Compound	Space group	Functional	Remark	Bulk modulus B [GPa]
In4AgAu	P4/mmm, #123	PET-OMAD-S (machine-learned potential)	-	61
Hg3MgSeTe3	R3m, #160	PET-OMat-S (machine-learned potential)	-	35
TaAlCa2O6	Fm-3m, #225	DFT (PBEsol)	-	188
W4Ta	I4/mmm, #139	EAM (force field)	-	281
Pt7Te	Fm-3m, #225	DFT (PBEsol)	-	246
HgZnGe2O6	R3, #146	DFT (PBEsol)	-	190
Pt2Hf2Ca	I4/mmm, #139	PET-OMat-S (machine-learned potential)	-	107
TlCuSSe	I212121, #24	DFT (PBEsol)	-	61
GaAlCu2STe3	P1, #1	DFT (PBEsol)	-	63
ZrNiSi	P-62m	MACE-MPA-0 (machine-learned potential)	-	168
Al2PdCuZr2	C2/m, #12	EAM (force field)	-	125
Sr2AgCuSe4	C2/m	DFT (PBEsol)	-	42
Hg2CdS2Se	R3m, #160	Stillinger-Weber (force field)	-	62
MgBa4Se5	R-3m, #166	DFT (PBEsol)	-	43
Al3CuLa3Si2	P-62m, #189	DFT (PBEsol)	-	79
Ba4TeO3	Pm-3m, #221	DFT (PBEsol)	-	49
Co4Eu2AsP3	Amm2, #38	PET-OMat-S (machine-learned potential)	doubtful: it relaxed to a cell whose proportions differ from the given one's by over 8%	65
Zn3Hg3S2Te4	P3m1, #156	DFT (PBEsol)	-	49
Li3NaBr4	Pm-3m, #221	DFT-LDA	-	31
W6NbTa	Cmmm, #65	DFT (PBEsol)	-	291
Ba3CaSe4	Cmmm	DFT-LDA	-	46
InCuZr6	Pm-3, #200	hybrid DFT (HSE06)	-	98
Cu9AuAl2	P-3m1, #164	EAM (force field)	-	94
RbLiMoO4 (lithium rubidium molybdate)	I-4, #82	DFT (PBEsol)	-	21
IrPtZr2Si2	Pmn21, #31	PET-OMAD-S (machine-learned potential)	-	186
CoCaLiH6	F-43m, #216	MACE-MPA-0 (machine-learned potential)	-	51
Zn3SSeTe	Imm2, #44	PET-OMat-S (machine-learned potential)	-	54
SnAgNi2	Cmcm, #63	DFT (PBEsol)	-	152
Cu4LiNaK2Se4	C2/m, #12	HISS	-	41
TaCuAg2Te4	P-42m, #111	vdW-DF2	-	17
CaZn2In	Fm-3m	PET-OMAD-S (machine-learned potential)	-	51
NaBiF6 (sodium hexafluorobismuthate)	R-3, #148	DFT (PBEsol)	-	7